Computed values

formula & space group & case & theory & remark & result \\
\hline
CoPt$_2$ & #141 & - & GGA-PBEsol & - & formation energy -0.06 eV/atom \\
MgTiN$_2$ & #166 & - & r2SCAN+D3(BJ) & - & volume 9.6 Å³/atom \\
MgLaGa2Al & I-4m2 & neutral La-on-Mg antisite, 25-atom cell, from the pure elements & r²SCAN & - & formation energy 1.45 eV \\
Fe$_5$AlSi$_4$(101) surface & #123 & 10.8 Å film & BEEF-vdW & - & work function 4.65 eV \\
Mg2Pt3Ga2 & R-3m & - & r2SCAN+rVV10+SOC & - & density of states within about 0.4 eV of the Fermi level 0.226 states/eV per atom \\
YAgCu & #107 & Sr at the Y position (SrY), 1 in 9 & r²SCAN & - & substitution energy 1.08 eV \\
WNi$_3$Zn$_2$ & #123 & - & GGA-PBEsol & - & density of states within about 0.2 eV of the Fermi level 0.558 states/eV per atom; shear modulus (Hill average) 91.62 GPa; Young's modulus (Hill average) 238.4 GPa; elastic constant C11 340.6 GPa; elastic constant C12 123.1 GPa; elastic constant C13 161.4 GPa \\
Ga$_{13}$C$_2$ & #166 & - & PET-OMat-S (machine-learned potential) & - & bulk modulus 58 GPa \\
ZrTaSn$_2$Se$_8$ & #10 & neutral Sn-site vacancy (VSn), 36-atom cell, from the pure elements & r2SCAN+D3(BJ)+SOC & doubtful: it includes the strain energy of another functional's geometry & formation energy 2.95 eV \\
Sc$_4$In$_2$AlN$_7$ & #44 & neutral N-site vacancy (VN) (site 1 of 7), 28-atom cell & HSE & - & calculated widest gap near the Fermi level 1.563 eV; calculated gap between filled and empty levels 0.000 eV \\
YRhGa(010) surface & #62 & 6.4 Å film & HSE & - & density of states within about 0.2 eV of the Fermi level 0.332 states/eV per atom \\
Zr$_2$BTe(11-20) surface & #194 & 3.6 Å film & GGA-PBEsol & - & density of states within about 0.2 eV of the Fermi level 0.475 states/eV per atom \\